DFT results

TaPt2B [Cmcm], no spin; r2SCAN meta-GGA; density 17.84 g/cm³; cohesive energy 6.93 eV/atom; states at Fermi level 0.244 per eV per atom